Computed values

transition-state theory with Eckart tunneling on ωB97M-V//ωB97X-D3(BJ) run on gas-phase oxidative addition of CH₃CH₂I to Ru(CH₂CHCHCH₂)(CO)₂ to form Ru(CH₂CHCHCH₂)(C₂H₅)I(CO)₂ (remark: this method missed its lab check on rates; may be far slower at low pressure; backside and radical paths weren't searched) finished: log10 of the per-collision reaction probability at 100 °C in the high-pressure limit = -15.1, log10 of the per-collision reaction probability at 200 °C in the high-pressure limit = -13.3, log10 of the per-collision reaction probability at 300 °C in the high-pressure limit = -12.1, log10 of the per-collision reaction probability at 400 °C in the high-pressure limit = -11.2